DFT results

Compound & Space group & Case & Functional & Density of states within about 0.4 eV of the Fermi level [states/eV per atom] \\
\hline
Cu$_{3}$AsS$_{4}$ & I-42m, no. 121 & Sn substituting for S (Sn$_{\mathrm{S}}$), 1 out of 16 & r2SCAN+D3(BJ)-ATM & 0.264 \\